Simulation summary

[r²SCAN] amorphous InGaZnO4 generated with a cooling rate of 3 K/ps, O atom (bonded to 3 In and 1 Ga at 1.95 to 2.34 Å), defect-free, quenched sample 7 (remark: such values missed their lab check; a learned potential made the glass): nuclear quadrupole coupling constant C_Q of ¹⁷O = -2.72 MHz, quadrupolar asymmetry parameter ηQ = 0.10